{"formula": "film of GaSr on a-SiO2", "xc": "r²SCAN", "remark": "a learned potential made the glass", "effective work function [eV]": 2.86, "work function of the parted electrode [eV]": 2.52, "unrelaxed work of separation [J/m²]": 2.08}